| Formula | Symmetry | Case | Method | Remark | Result |
|---|---|---|---|---|---|
| hexagonal Ni7Ge4 | P-6m2 | neutral missing Ge atom (10-fold site), calculated in a cell of 33 atoms | MVS | - | density of electronic states g(E) within roughly 0.4 eV on either side of the Fermi level 0.617 states/eV per atom |
| orthorhombic MoIr5 | Amm2 | - | vdW-DF-C09 | - | density of electronic states g(E) within roughly 0.4 eV on either side of the Fermi level 0.817 states/eV per atom |
| Mn6Fe4CoGe | Amm2 | - | DFT (r2SCAN) | - | density of electronic states g(E) within roughly 0.4 eV on either side of the Fermi level 0.735 states/eV per atom; near-E_F spin polarization 63.89 %; largest local spin magnetic moment μ_spin 2.762 Bohr magnetons |
| hexagonal YMnC2 | P6_3/mmc | P dopant on a C site, 1 out of 16 | hybrid DFT (HSE06) | - | density of electronic states g(E) within roughly 0.4 eV on either side of the Fermi level 0.200 states/eV per atom; near-E_F spin polarization -31.24 %; largest local spin magnetic moment μ_spin 3.679 Bohr magnetons |
| rhombohedral Mo2GaC | R3m | - | HLE17 | - | density of electronic states g(E) within roughly 0.4 eV on either side of the Fermi level 0.578 states/eV per atom |
| hexagonal Ca6NiAs2 | P-62m | neutral missing Ca atom (11-fold site), calculated in a cell of 27 atoms | DFT (r2SCAN) | doubtful | density of electronic states g(E) within roughly 0.4 eV on either side of the Fermi level 0.315 states/eV per atom; near-E_F spin polarization -2.32 %; M_tot per cell 1.99 Bohr magnetons |
| tetragonal VAu | P4/nmm | neutral C interstitial defect, calculated in a cell of 32 atoms | DFT (r2SCAN) | - | density of electronic states g(E) within roughly 0.4 eV on either side of the Fermi level 0.652 states/eV per atom; near-E_F spin polarization 13.43 %; M_tot per cell 14.6 Bohr magnetons; largest local spin magnetic moment μ_spin 0.910 Bohr magnetons |
| Pt5Cu | Cmmm | - | vdW-DF-C09 | - | density of electronic states g(E) within roughly 0.4 eV on either side of the Fermi level 1.085 states/eV per atom |
| cubic AuAl7 | Fm-3m | In dopant on an Al site (next to 12 Al), 1 out of 56 | vdW-DF2 | doubtful | density of electronic states g(E) within roughly 0.4 eV on either side of the Fermi level 0.424 states/eV per atom |
| rhombohedral Ca2Ir3O8 | R-3m | Ag dopant on a Ca site, 1 out of 4 | DFT (LDA) | - | density of electronic states g(E) within roughly 0.4 eV on either side of the Fermi level 0.629 states/eV per atom |
| tetragonal V2Cr3 | I4/mmm | - | DFT (LDA) | - | density of electronic states g(E) within roughly 0.4 eV on either side of the Fermi level 0.769 states/eV per atom |
| tetragonal LaRhAl4Si2 | P4/mmm | neutral C interstitial defect, calculated in a cell of 32 atoms | optB88-vdW | - | density of electronic states g(E) within roughly 0.4 eV on either side of the Fermi level 0.278 states/eV per atom |
| tetragonal VIr2Zn | P4/mmm | Cu dopant on a Zn site, 1 out of 8 | r2SCAN+SOC | - | density of electronic states g(E) within roughly 0.4 eV on either side of the Fermi level 0.740 states/eV per atom |
| rhombohedral CoAuSn6 | R-3 | - | hybrid DFT (HSE06) | - | density of electronic states g(E) within roughly 0.4 eV on either side of the Fermi level 0.361 states/eV per atom |
| Pd2AuCu9 | P4/mmm | - | DFT (r2SCAN) | - | density of electronic states g(E) within roughly 0.4 eV on either side of the Fermi level 0.281 states/eV per atom |
| trigonal Ta2MoCo8Ni | P3m1 | neutral Ni on the Co site (next to 7 Co, 1 Mo, 1 Ni and 3 Ta), calculated in a cell of 36 atoms | HSE03 | doubtful: the cells may be in different spin or electronic states, so their differences needn't come from the stated change | density of electronic states g(E) within roughly 0.4 eV on either side of the Fermi level 0.530 states/eV per atom; near-E_F spin polarization -4.67 %; M_tot per cell 37.63 Bohr magnetons |
| Bi3Te4 | - | I dopant on a Te site (6-fold site) in a sheet, x_I = 25% | vdW-DF-C09 | doubtful | density of electronic states g(E) within roughly 0.4 eV on either side of the Fermi level 0.582 states/eV per atom |
| TaWSe2Te2 | P3m1 | neutral Te vacancy (site 3 of 4), 36-atom cell | hybrid DFT (HSE06) | - | density of electronic states g(E) within roughly 0.4 eV on either side of the Fermi level 0.326 states/eV per atom |
| cubic ordered Ta0.5Nb0.5W | F-43m | Ti dopant on a Nb site, 1 out of 8 | DFT (r2SCAN) | - | density of electronic states g(E) within roughly 0.4 eV on either side of the Fermi level 0.730 states/eV per atom |
| NiAs-type aluminum arsenide | - | S dopant on an As site, x_S = 5.56% | DFT (LDA) | doubtful | density of electronic states g(E) within roughly 0.4 eV on either side of the Fermi level 0.159 states/eV per atom |
| Zr2Ta4C5Si | Pm | Mn substituting for Ta (6-fold site), 1 in 8 | DFT-PBEsol | - | density of electronic states g(E) within roughly 0.4 eV on either side of the Fermi level 0.370 states/eV per atom; near-E_F spin polarization 5.65 %; M_tot per cell 2.212 Bohr magnetons; largest local spin magnetic moment μ_spin 2.268 Bohr magnetons |
| rhombohedral ScFe3 | R-3m | Al dopant on a Fe site (site 2 of 3), x_Al = 11.1% | PBEsol+SOC | - | density of electronic states g(E) within roughly 0.4 eV on either side of the Fermi level 0.989 states/eV per atom; M_tot per cell 13.55 Bohr magnetons; largest local spin magnetic moment μ_spin 2.126 Bohr magnetons; magnitude of the largest atomic orbital magnetic moment 0.048 Bohr magnetons |
| TiNbCSn | P-6m2 | Ga substituting for Sn (next to 6 Nb and 6 Sn), 1 in 8 | DFT (r2SCAN) | - | density of electronic states g(E) within roughly 0.4 eV on either side of the Fermi level 0.481 states/eV per atom |
| cubic Ti3AuC | Pm-3m | neutral missing C atom, calculated in a cell of 40 atoms | hybrid DFT (HSE06) | - | density of electronic states g(E) within roughly 0.4 eV on either side of the Fermi level 0.384 states/eV per atom |
| Mg2Sn5 | P4/mbm | Pb substituting for Sn (site 1 of 2), 5% Pb | DFT (r2SCAN) | doubtful | density of electronic states g(E) within roughly 0.4 eV on either side of the Fermi level 0.443 states/eV per atom |
| Hf3Zr3AuSb2 | P31m | Pb substituting for Sb, 1 in 6 | DFT (r2SCAN) | - | density of electronic states g(E) within roughly 0.4 eV on either side of the Fermi level 0.599 states/eV per atom |
| Mn2AsSb | P-6m2 | Bi substituting for Sb, 25% Bi | hybrid DFT (HSE06) | - | density of electronic states g(E) within roughly 0.4 eV on either side of the Fermi level 0.333 states/eV per atom; near-E_F spin polarization 4.66 %; M_tot per cell 29.41 Bohr magnetons; largest local spin magnetic moment μ_spin 3.885 Bohr magnetons |
| YB6 | Pm-3m | Te substituting for B, 1 in 24 | DFT-PBEsol | - | density of electronic states g(E) within roughly 0.4 eV on either side of the Fermi level 0.160 states/eV per atom |
| orthorhombic Ti5TaRu6 | Immm | neutral Ru on the Ti site (site 1 of 3), calculated in a cell of 24 atoms | HISS | - | density of electronic states g(E) within roughly 0.4 eV on either side of the Fermi level 0.266 states/eV per atom |
| tetragonal PoSe | P4/mmm | - | r2SCAN+SOC | - | density of electronic states g(E) within roughly 0.4 eV on either side of the Fermi level 0.610 states/eV per atom |
| hexagonal TaW2MoSe8 | P-6m2 | - | OFR2 | - | density of electronic states g(E) within roughly 0.4 eV on either side of the Fermi level 0.219 states/eV per atom |
| tetragonal YRuPdSi2 | I-4m2 | neutral Y on the Ru site, calculated in a cell of 25 atoms | HSEsol | - | density of electronic states g(E) within roughly 0.4 eV on either side of the Fermi level 0.269 states/eV per atom |